Calculated properties

Within r2SCAN+rVV10, the reaction HfCp2Me2 → Hf(C5H5)Me2* + C5H5* (HfCp2Me2 = bis(cyclopentadienyl)dimethylhafnium) on Cu(111) (clean surface) (0.88 nm² supercell) (remark: crowded by its periodic images) is found to have a Hf-C interatomic distance at the TS geometry (min. of 5 bonds broken in the reaction) of 2.51 Å, a longest hafnium–carbon distance in the transition state among the 5 such bonds broken in the reaction of 4.62 Å and a lower bound on the imaginary frequency of the transition state of 23 cm^-1.